Computed values

Q: What does LC-ωPBE give for AgHg2InTe2Se2 (Fmm2)?
A: The computed E$_{gap}$ is 4.78 eV.